Computed values

[BLYP] ordered ZrMo1.5W0.5N3 (space group Cm) (remark: doubtful: it includes the strain energy of another functional's geometry): energy of mixing from ZrMo2N3 and ZrW2N3 in the Cmc21 structure = -1.668 meV/atom
[BLYP] ordered ZrMo0.5W1.5N3 (space group Cm) (remark: doubtful: it includes the strain energy of another functional's geometry): energy of mixing from ZrMo2N3 and ZrW2N3 in the Cmc21 structure = -2.115 meV/atom